Calculated properties

Q: What does r²SCAN give for Ca3Pd6Bi5 [Immm, No. 71]?
A: The density ρ is 9.37 g/cm3, the formation energy with respect to competing phases is 26 meV/atom, the cohesive energy is 3.61 eV per atom and the DOS at the Fermi level is 0.42 per eV per atom.

Q: What does r²SCAN give for AlTaO4 [C2/m]?
A: The density ρ is 6.41 g/cm3, the formation energy with respect to competing phases is 7 meV/atom and the cohesive energy is 7.02 eV per atom.
Experiment gives AlTaO4 (alumotantite, Pbcn) a density of 7.47 g/cm³.

Q: What does r²SCAN give for Y5Co5Ga [Cmcm, No. 63]?
A: The density ρ is 6.16 g/cm3, the formation energy with respect to competing phases is 51 meV/atom, the cohesive energy is 4.47 eV per atom and the DOS at the Fermi level is 0.61 per eV per atom.

Q: What does r²SCAN give for TbPdGa [Pnma, No. 62]?
A: The density ρ is 9.47 g/cm3, the formation energy with respect to competing phases is -37 meV/atom and the DOS at the Fermi level is 0.54 per eV per atom.

Task: estimate the r2SCAN+rVV10 result for Hg3Bi4Sb2 [P-1].
Answer: density ρ 10.11 g/cm3, formation energy with respect to competing phases 56 meV/atom, cohesive energy 1.95 eV per atom and DOS at the Fermi level 0.29 per eV per atom

Q: What does r2SCAN+rVV10 give for ZnHf6N3 [P21/m, No. 11]?
A: The density ρ is 12.96 g/cm3, the formation energy with respect to competing phases is 94 meV/atom, the cohesive energy is 6.87 eV per atom and the DOS at the Fermi level is 0.44 per eV per atom.

Task: estimate the r²SCAN result for V4W3 [I4/mmm, No. 139].
Answer: density ρ 12.48 g/cm3, formation energy with respect to competing phases 17 meV/atom, cohesive energy 6.14 eV per atom and DOS at the Fermi level 1.03 per eV per atom

Task: estimate the r2SCAN+rVV10 result for cubic BaSnO3.
Answer: density ρ 7.23 g/cm3, formation energy with respect to competing phases -41 meV/atom and cohesive energy 5.41 eV per atom
When it is measured, the density is 7.24 g/cm³.

Q: What does r²SCAN give for Mo11NiSi24 [P1, No. 1]?
A: The density ρ is 6.21 g/cm3, the formation energy with respect to competing phases is 90 meV/atom and the cohesive energy is 5.33 eV per atom.

Q: What does r2SCAN+rVV10 give for Th2In [I4/mcm, No. 140]?
A: The density ρ is 10.56 g/cm3, the formation energy with respect to competing phases is 14 meV/atom, the cohesive energy is 5.39 eV per atom and the DOS at the Fermi level is 0.80 per eV per atom.

Q: What does r2SCAN+rVV10 give for wurtz-stannite Li2CdGeS4?
A: The density ρ is 3.24 g/cm3, the formation energy with respect to competing phases is -11 meV/atom and the cohesive energy is 3.61 eV per atom.

Q: What does r2SCAN+D4 give for BiGeTe3 [R-3, No. 148]?
A: The density ρ is 6.41 g/cm3 and the formation energy with respect to competing phases is -35 meV/atom.

Task: estimate the r²SCAN result for In4GeSb2Te [I-4, No. 82].
Answer: density ρ 5.52 g/cm3, formation energy with respect to competing phases 1 meV/atom and cohesive energy 2.85 eV per atom

Q: What does r2SCAN+rVV10 give for Mg5Te4Se [P3m1, No. 156]?
A: The density ρ is 3.71 g/cm3, the formation energy with respect to competing phases is 19 meV/atom and the cohesive energy is 3.28 eV per atom.

Task: estimate the r²SCAN result for Na2ZnS2 [Ibam, No. 72].
Answer: density ρ 2.80 g/cm3, formation energy with respect to competing phases 10 meV/atom and cohesive energy 3.08 eV per atom

Q: What does r²SCAN give for Gd2MgO4 [Pnma]?
A: The density ρ is 7.16 g/cm3, the formation energy with respect to competing phases is 223 meV/atom and the cohesive energy is 6.30 eV per atom.

Task: estimate the r2SCAN+rVV10 result for GeAsTe3 [P21/m].
Answer: density ρ 6.15 g/cm3, formation energy with respect to competing phases 52 meV/atom, cohesive energy 2.91 eV per atom and DOS at the Fermi level 0.35 per eV per atom

Q: What does r2SCAN+rVV10 give for HfCuSiAs [P4/nmm]?
A: The density ρ is 9.12 g/cm3, the formation energy with respect to competing phases is 2 meV/atom, the cohesive energy is 5.29 eV per atom and the DOS at the Fermi level is 0.15 per eV per atom.

Q: What does r²SCAN give for GdOF [R-3m]?
A: The density ρ is 7.70 g/cm3, the formation energy with respect to competing phases is -43 meV/atom and the cohesive energy is 6.69 eV per atom.
In the lab, GdOF (phase not stated) shows a density of 7.67 g/cm³.

Task: estimate the HSE result for LaGd15Cu16O48 [R32].
Answer: density ρ 8.17 g/cm3 and formation energy with respect to competing phases 120 meV/atom

Q: What does r²SCAN give for V2AlC MAX phase [P63/mmc, No. 194]?
A: The density ρ is 4.95 g/cm3, the formation energy with respect to competing phases is -37 meV/atom, the cohesive energy is 5.73 eV per atom and the DOS at the Fermi level is 0.59 per eV per atom.
Measurements on it find a density of 4.81 g/cm³ (polycrystal).

Task: estimate the r²SCAN result for AuZr15O32 [I-42m, No. 121].
Answer: density ρ 6.34 g/cm3, formation energy with respect to competing phases 91 meV/atom and cohesive energy 7.17 eV per atom

Q: What does r2SCAN+U give for Ca3Co16VO32 [P1]?
A: The density ρ is 4.67 g/cm3 and the formation energy with respect to competing phases is 126 meV/atom.

Task: estimate the r²SCAN result for PdCu [I41/amd, No. 141].
Answer: density ρ 10.59 g/cm3, formation energy with respect to competing phases 23 meV/atom, cohesive energy 4.10 eV per atom and DOS at the Fermi level 0.24 per eV per atom

Task: estimate the r2SCAN+rVV10 result for CsCd(NO3)Br2 [P63/mmc, No. 194].
Answer: density ρ 3.76 g/cm3, formation energy with respect to competing phases 46 meV/atom and cohesive energy 3.36 eV per atom

Task: estimate the r²SCAN result for Mg2NiO3 [C2/m].
Answer: density ρ 4.67 g/cm3, formation energy with respect to competing phases 17 meV/atom and cohesive energy 5.14 eV per atom

Task: estimate the r²SCAN result for Sc3ReO [Pm-3m, No. 221].
Answer: density ρ 6.97 g/cm3, formation energy with respect to competing phases 121 meV/atom, cohesive energy 5.77 eV per atom and DOS at the Fermi level 0.69 per eV per atom

Task: estimate the r²SCAN result for Sc5As4S [Immm, No. 71].
Answer: density ρ 4.63 g/cm3, formation energy with respect to competing phases 3 meV/atom, cohesive energy 5.17 eV per atom and DOS at the Fermi level 0.20 per eV per atom

Q: What does r²SCAN give for Sr2ZnMoO6 [I4/m]?
A: The density ρ is 5.79 g/cm3, the formation energy with respect to competing phases is 2 meV/atom and the cohesive energy is 5.35 eV per atom.

Task: estimate the r²SCAN result for Ca3Rh4Ga4 [I-43m].
Answer: density ρ 6.15 g/cm3, formation energy with respect to competing phases 31 meV/atom, cohesive energy 4.32 eV per atom and DOS at the Fermi level 0.30 per eV per atom

Task: estimate the r²SCAN result for Y6Bi17IrO36 [P1, No. 1].
Answer: density ρ 7.83 g/cm3, formation energy with respect to competing phases 103 meV/atom and cohesive energy 4.71 eV per atom

Task: estimate the r2SCAN+rVV10 result for AgCdInPo3 [C2221, No. 20].
Answer: density ρ 7.21 g/cm3, formation energy with respect to competing phases 43 meV/atom, cohesive energy 2.60 eV per atom and DOS at the Fermi level 0.00 per eV per atom